Crystal  Method  Remark  Calculated energy gap E_g [eV]  Energy of the highest occupied state relative to the bulk valence-band top [eV]  Lowest empty level relative to the bottom of the bulk conduction band [eV]
Σ99 (557)[1-10] symmetric tilt grain boundary in diamond-cubic Si  HSE  from thin grains and few k-points, so it can be tenths of an eV off; a lower structure may exist; the cell has a built-in field; may depend on the cell's size  1.33  -0.13  0.06